DFT results

Within SevenNet-0 (machine-learned potential), CaO2 (calcium dioxide) (Pa-3, #205) (remark: without LO-TO splitting) is found to have a highest optical phonon frequency at Γ of 893 cm-1. In1 N5 Sc3 Y1 (Imm2, #44) was studied in PET-OMAD-S (machine-learned potential), where its lowest zone-centre optic mode frequency (negative when imaginary) equals 103.8 cm-1. Within WC, Al3 Cu1 Fe2 (P4/mmm, #123) (-0.75% [110] uniaxial strain) is found to have a net spin moment of 0.03 μB/atom. Within MACE-MPA-0 (machine-learned potential), F6 Tl2 V1 (Fm-3m, #225) (+0.8% [111] uniaxial strain) is found to have a volume of 19.2 Å3/atom. Within sX-LDA, Ta2MoAu (Fm-3m) is found to have a density of states within about 0.2 eV of the Fermi energy of 0.745 states/eV per atom and a ⟨v_F⟩ of 4.260 10⁵ m/s. B2 Ca1 O6 Si1 (R-3, #148) (+2% (11-20) biaxial strain) was studied in PBEsol, where its energy relative to the unstrained structure equals 6.648 meV per atom and its mean in-plane stress σ_∥ (positive = tensile) equals 5.479 GPa. Within LAK, Au2 Br1 Cs3 (Immm, #71) (remark: doubtful: it includes the strain energy of another functional's geometry) is found to have an enthalpy of formation of -1.17 eV/atom. Al4 O8 Sn1 (C2/m, #12) was studied in LDA (remark: doubtful: it includes the strain energy of another functional's geometry), where its enthalpy of formation equals -2.97 eV/atom. Cd3 Mg1 Se1 Te3 (R3m, #160) (strained +3.6% in shear between [11-20] and [0001]) was studied in HSE06, where its lowest zone-centre optic mode frequency (negative when imaginary) equals 24.91 cm-1. In3 Mg1 Sr2 (Cm, #8) was studied in PBEsol, where its enthalpy of formation equals -0.43 eV/atom. Within PET-OMAD-S (machine-learned potential), Os2 Si2 Y1 (I4/mmm, #139) is found to have a volume of 16.4 Å3/atom. Within PBEsol, BaCaBiBr (R-3m) is found to have a static dielectric constant κ of 11.4. Ag1 Hg1 Li1 S4 Si1 (I-4, #82) was studied in PBEsol, where its Θ_D (elastic) equals 242.0 K. Be1 O2 Rb2 (I4/mmm, #139) was studied in SCAN+rVV10, where its enthalpy of formation equals -1.97 eV/atom. N6 W5 Zr1 (P-3m1, #164) was studied in LAK, where its density of states within about 0.4 eV of the Fermi energy equals 0.522 states/eV per atom. Within PET-MAD-S 1.6 (machine-learned potential), Ga1 Ta1 (Cmcm, #63) is found to have a lowest zone-centre optic mode frequency (negative when imaginary) of 59.07 cm-1. Within PET-OMAD-S (machine-learned potential), Al2 La1 Si2 Sr1 (P-3m1, #164) is found to have a lowest zone-centre optic mode frequency (negative when imaginary) of 97.08 cm-1. Al3GaPAsSb2 (Amm2) was studied in HSE03, where its calculated band gap equals 0.84 eV. Within r2SCAN, Cs3 Cu2 P2 Rb1 (Pm, #6) (-2.4% (100) biaxial strain) (remark: without LO-TO splitting) is found to have a highest optical phonon frequency at Γ of 341 cm-1. Within HSE06, Pb2 S3 Sn1 (Imm2, #44) is found to have a calculated direct band gap of 0.152 eV. Within r²SCAN+D3(BJ)-ATM, Au1 F6 Na1 (R-3, #148) is found to have an enthalpy of formation of -1.61 eV/atom. Rh1 Ru6 Ti1 (Fm-3m, #225) was studied in r2SCAN, where its density of states within about 0.2 eV of the Fermi energy equals 0.968 states/eV per atom. Within rev-vdW-DF2, HfZr2Se3Te3 (P3m1) is found to have an enthalpy of formation of -1.16 eV/atom. Within HSE06, PbSn5Se6 (C2/m) (+1.2% shear strain between [001] and [010]) is found to have a calculated band gap of 0.00 eV. Within r2SCAN, Al5 B1 N6 (P31m, #157) is found to have a length of lattice vector a of 5.237 angstrom, a length of lattice vector c of 4.828 angstrom, a volumetric mass density of 3.327 g/cm^3, a mean nearest-neighbour (NN) spacing of 1.763 angstrom, a shortest B–neighbor distance in the first coordination shell of 1.600 angstrom and a distance from boron to the furthest atom in its first coordination sphere of 1.646 angstrom. In experiments on unstrained BP (adamantine, F-43m), the band gap is 2.0 eV (300 K). wurtzite boron monophosphide (+1% (10-10) biaxial strain) was studied in r²SCAN0, where its calculated band gap equals 2.50 eV. Rb1 Sc1 Te2 (R-3m, #166) was studied in r2SCAN, where its mean electronic dielectric constant ε_∞ equals 6.883 and its long-wavelength refractive index n_∞ averaged over polarisation directions equals 2.624. Within AM05, Hg1 Pb3 Te4 (R3m, #160) is found to have a calculated band gap of 0.44 eV. Within LDA, Ca1 Ir1 Zn1 (Imma, #74) is found to have an enthalpy of formation of -0.46 eV/atom. SnBiSe3 (R-3) was studied in PET-OMat-S+D3(BJ) (machine-learned potential), where its G_Hill equals 15.19 GPa, its Young's modulus (Voigt–Reuss–Hill average) equals 38.96 GPa, its elastic tensor component C11 equals 72.90 GPa, its elastic tensor component C12 equals 23.00 GPa, its elastic tensor component C13 equals 15.13 GPa and its elastic tensor component C33 equals 35.27 GPa. Within PBEsol, Ag1 Hf1 S4 Sc1 (Imma, #74) is found to have a lowest zone-centre optic mode frequency (negative when imaginary) of 51.71 cm-1, an isotropic average of the lattice thermal conductivity tensor at 300 K of 2.734 W/(m·K) and a mean κ_lat of the monoisotopic crystal at T = 300 K of 2.742 W/(m·K). Au2 Ba1 Cd1 Ga1 (I-4m2, #119) was studied in r2SCAN, where its density of states within about 0.2 eV of the Fermi energy equals 0.491 states/eV per atom, its direction-averaged Drude plasma frequency equals 4.792 eV, its ab-plane unscreened plasma frequency equals 5.314 eV, its ω_p ∥ c equals 3.524 eV, its ρ × λ (directional average) equals 15.85 10⁻¹⁶ Ω m² and its in-plane ρ_0 × λ (⊥ c) equals 12.74 10⁻¹⁶ Ω m².